Ni4Mn3Cu (Fmm2, #42) by AM05 (remark: doubtful: it includes the strain energy of another functional's geometry) -> formation energy 0.16 eV/atom